Simulation summary

We ran r2SCAN+rVV10 on monoclinic RhRuSb2 (space group P2_1/m, #11) and found that its mean atomic volume is 18.3 Å³ per atom. We ran r2SCAN+rVV10 on molybdite (MoO3) and found that its mass density is 4.83 g/cm^3 and its cohesive energy per atom is 5.71 eV/atom. In experiments on it, the density is 4.692 g/cm³ (molybdite, orthorhombic, 294 K) and the cohesive energy is 2136 kJ/mol (orthorhombic, atomization energy at 0 K). When RbIO4 (space group I41/a) is calculated with DD-r2SCANH with spin-orbit coupling, the theoretical energy gap is 7.13 eV. When tetragonal As2Ti3Zr (space group P4/mmm, #123) is calculated with DFT-r2SCAN, the ρ(300 K) is 24.8 μΩ cm. When orthorhombic ClCuHgSe (space group Pbam, #55) is calculated with r2SCAN with independent particles and HSE06's gap, where absorption reaches 1 per μm (remark: 0.35 eV above the gap), the optical absorption edge taken at α = 1 μm⁻¹ is 1.92 eV. When rhombohedral AsIMg2 (space group R-3m, #166) is calculated with r2SCAN, averaged at 300 K, the average hole effective mass is 1.319 m_e. We ran r2SCAN+U on orthorhombic Li2NiO4U (space group Imm2, #44) and found that its largest local moment is 1.29 Bohr magnetons, its J_s is 0.00 T and its FM stabilisation energy against the most favourable competing order is -27 meV per magnetic atom. We ran r2SCAN, with a core hole on HfTaNiP (space group P21/m) and found that its average Ni 2p3/2 binding energy (core-hole method) is 853.05 eV and its ΔE_B of Ni 2p3/2 (max − min over sites) is 0.00 eV. When tetragonal BeGeO4Pb (space group I-4, #82) is calculated with DD-r2SCANH with spin-orbit coupling, the DD-r²SCANH direct–fundamental gap difference E_g,dir − E_g is 0.21 eV. We ran r2SCAN+rVV10 on monoclinic Te3Th (space group P2_1/m, #11) and found that its effective mass of electrons is 0.33 m_e. When γ′-O5V2 (space group Pnma, #62) (nonmagnetic calculation) is calculated with DFT-r2SCAN, the mass density is 3.13 g/cm^3 and the cohesive energy per atom is 5.82 eV/atom. Experimentally, O5V2 (Pmmn) has a density of 3.36 g/cm³ (293 K). Experimentally, O5V2 (orthorhombic, Pmmn) has a cohesive energy of 3802 kJ/mol (atomization energy at 0 K). We ran DFT-r2SCAN on MgZrO3 (space group R-3) and found that its mass density is 4.68 g/cm^3, its decomposition energy (negative if stable) is 70 meV/atom and its cohesive energy per atom is 6.55 eV/atom. We ran DFT-PBEsol on tetragonal HLaRuSi (space group P4/nmm, #129) and found that its ρ(300 K) is 48.6 μΩ cm. We ran Boltzmann equation in r2SCAN on orthorhombic BeK4O4Zn (space group I222, #23) (temperature: 300) and found that its average lattice thermal conductivity at room temperature (r2SCAN) is 1.73 W/m·K. We ran DFT-r2SCAN on rhombohedral INi2Po2 (space group R-3m, #166) and found that its mean atomic volume is 24.4 Å³ per atom. We ran DFT-HSE06 on monoclinic CrI3Rb (space group C2/c, #15) and found that its theoretical smallest valence-to-conduction band separation at the same k-point is 2.35 eV. When La2ThO4Te (space group P4/mmm) (temperature: 300) is calculated with DFT-r2SCAN, the MFP below which phonons contribute 50% of κ_lat at room temperature (r²SCAN, BTE) is 25.0 nm. We ran DFT-r2SCAN on orthorhombic BaGeN2 (space group Cmce, #64) and found that its hole effective mass in the heaviest direction is 19.99 m_e, its splitting between the top two valence bands at the VBM is 0.24 eV, its minimum same-k energy spacing from the lowest conduction band to the next near the conduction band minimum is 0.49 eV, its minimum splitting between the top two valence bands near the VBM is 0.09 eV, its abs(E_c↑ − E_c↓) is 0.00 eV and its abs(E_v↑ − E_v↓) is 0.00 eV. When rhombohedral AgF2Na (space group R-3m, #166) is calculated with DFT-HSE06, the theoretical energy gap is 3.60 eV. When hexagonal BiNbS2 (space group P6_3/mmc, #194) is calculated with DFT-PBEsol, the mass density is 7.18 g/cm^3 and the density of states at the Fermi level is 0.21 per eV per atom. We ran DFT-r2SCAN on δ-TaN (space group Fm-3m) and found that its mass density is 15.24 g/cm^3, its decomposition energy (negative if stable) is 397 meV/atom, its cohesive energy per atom is 7.33 eV/atom and its density of states at the Fermi level is 0.37 per eV per atom. Experiment gives TaN (Fm-3m) a density of 15.6 g/cm³ (δ, fcc). Experiment gives TaN (hexagonal, P-62m) a cohesive energy of 7.8 eV per atom (atomization enthalpy at 298 K, thermochemical cycle). We ran DFT-r2SCAN on cubic GaNbO6Sr2 (space group Fm-3m, #225) and found that its magnetization M is 0.00 μ_B/atom. We ran G0W0@r2SCAN on rhombohedral GaO3Rh (space group R-3, #148) (start: r²SCAN) and found that its lowest direct E_g^QP (G0W0 from r2SCAN) is 3.01 eV and its direct QP gap minus fundamental QP gap (G_0W_0 from r2SCAN) is 0.05 eV. We ran DFT-r2SCAN on cubic double perovskite AlO6Sr2Ta and found that its ΔH_f is -3.37 eV/atom.